Simulation summary

## YPd2In (P63/mmc), (10-13) surface
DFT-r2SCAN results
E_vac − EF: 3.7 eV

## monoclinic Mn5Ga6 (C2/m, monoclinic), (100)-oriented surface
DFT-r2SCAN results
E_vac − EF: 4.5 eV

## monoclinic Cu2Al2TeSe3 (C2, monoclinic)
DFT-HSE06 results
remark: with a line 83% as strong at 169 cm⁻¹
dominant Raman peak position (HSE06, 150–450 cm⁻¹ window): 177 cm^-1

## cubic Th6Mn23 (Fm-3m, cubic)
DFT-r2SCAN results
theoretical band gap Eg: 0.0 eV